Calculations on the complex formed by substitutional aluminum on the gallium site and interstitial nitrogen in GaN (gallium nitride) (charge +2, spin 1/2, about C1 symmetry, nucleus: Ga with 4 N at 1.92 to 1.97 Å, 5.36 Å from the atom with the most spin) with PBEsol on HSE06 geometries (remark: the isotropic part lacks core polarization) yield a ⁶⁹Ga isotropic hyperfine coupling of 12.3 MHz and a dipolar hyperfine coupling T(⁶⁹Ga) (A∥ = A_iso + 2T) of 1.11 MHz.